Simulation summary

With PBEsol+D3, we obtain for trigonal Ga4SSeTe2 (No. 156) (remark: doubtful: the gap is so narrow that the bands may be inverted) a CBM effective mass of 0.09 mₑ.
Calculations on trigonal AlBGaN3 (No. 156) with PBE+D2 yield a CBM effective mass of 0.45 mₑ.
With GLLB-SC, we obtain for trigonal S10Sn4Zr (No. 164) a CBM effective mass of 0.61 mₑ.
Calculations on Ba3SrO2Br4 (Cm) (on the lattice of Ba3SrO2I4) with PBE yield a CBM effective mass of 0.39 mₑ.
With rSCAN, we obtain for rhombohedral Bi2Ge2Te5 (No. 160) (biaxially strained by +1.5% in the (0001) plane) a CBM effective mass of 0.32 mₑ.
With PBE, we obtain for monoclinic CdO4Zn3 (No. 8) a CBM effective mass of 0.08 mₑ.
With PBEsol, we obtain for monoclinic LaO9Ta3 (No. 12) (uniaxial strain ∥ [001]: +1.6%) (remark: doubtful) a CBM effective mass of 0.46 mₑ.
Calculations on orthorhombic GeSi11 (No. 25) with GFN1-xTB (tight binding) yield a CBM effective mass of 0.36 mₑ.
Calculations on trigonal AlGaN2 (No. 156) with PBE yield a CBM effective mass of 0.23 mₑ.
With r2SCAN+SOC, we obtain for rhombohedral BiLi7O6 (No. 146) a CBM effective mass of 0.78 mₑ.
Calculations on ferroelectric orthorhombic O2Zr (biaxially strained by -1% in the (001) plane) with PBEsol (remark: doubtful) yield a CBM effective mass of 1.21 mₑ.
With PBE, we obtain for trigonal AgBr2Rb (No. 164) a CBM effective mass of 0.31 mₑ.
With PBE, we obtain for orthorhombic AlIn4P5 (No. 44) (under 2 GPa pressure) a CBM effective mass of 0.09 mₑ.
Calculations on orthorhombic Ca2O6TiZr (No. 25) with PBEsol yield a CBM effective mass of 0.85 mₑ.
Calculations on orthorhombic Mo3Te8W (No. 44) (under 3 GPa pressure) with r2SCAN (remark: doubtful) yield a CBM effective mass of 0.45 mₑ.
Calculations on SrLaGaO4 (I4mm) with WC yield a CBM effective mass of 0.70 mₑ.
Calculations on PbO (Cmce) with LDA yield a CBM effective mass of 0.25 mₑ.
With BLYP, we obtain for monoclinic MgO2Zn (No. 8) (ε = +4.5% along [010], all other strain components zero) a CBM effective mass of 0.26 mₑ.
With LDA, we obtain for hexagonal In2SSe (No. 187) (remark: doubtful: the gap is so narrow that the bands may be inverted) a CBM effective mass of 0.06 mₑ.
With r2SCAN+rVV10, we obtain for rhombohedral GaO6Sc3 (No. 146) (biaxially strained by +1% in the (0001) plane) a CBM effective mass of 1.94 mₑ.
With revPBE, we obtain for Sc5SbSe4Te5 (Cm) (remark: doubtful) a CBM effective mass of 0.59 mₑ.
Calculations on GaAl2N3 (P63mc) (+5.4% shear strain between [1-100] and [0001]) with revPBE+D3(BJ) yield a CBM effective mass of 0.25 mₑ.
Calculations on rhombohedral Al5As3P2 (No. 160) ((0001) in-plane biaxial strain of +1%, no out-of-plane cell relaxation) with r2SCAN yield a CBM effective mass of 0.33 mₑ.
With GLLB-SC, we obtain for rhombohedral CdTe2Zn (No. 160) (biaxially strained by -1% in the (0001) plane) a CBM effective mass of 0.08 mₑ.
Calculations on a sheet of InGaSe2 (+0.75% biaxial strain in its plane) with PBE yield a CBM effective mass of 0.16 mₑ.
Calculations on W4S3Se5 (P3m1) (+0.75% uniaxial strain along [0001]) with r2SCAN+D3(BJ) yield a CBM effective mass of 0.41 mₑ.
With PBE+D4, we obtain for cubic AlLaO3 (biaxially strained by +1% in the (111) plane) a CBM effective mass of 0.57 mₑ.
Calculations on a two-dimensional structure of IPZr (isotropic in-plane strain of +3%) with r2SCAN yield a CBM effective mass of 0.72 mₑ.
Calculations on monoclinic C2FeN2Te2 (No. 12) with r2SCAN+rVV10 (remark: doubtful) yield a CBM effective mass of 0.60 mₑ.
Calculations on monoclinic Ge2Sc2Se2Te3 (No. 8) with PBEsol yield a CBM effective mass of 0.61 mₑ.
Calculations on orthorhombic Ba3O9Ti2Zr (No. 25) (under 8 GPa pressure) with RPBE (remark: doubtful) yield a CBM effective mass of 1.19 mₑ.
With PBEsol, we obtain for monoclinic ClO8Pb2Se2V (No. 4) (under 2 GPa pressure) a CBM effective mass of 2.05 mₑ.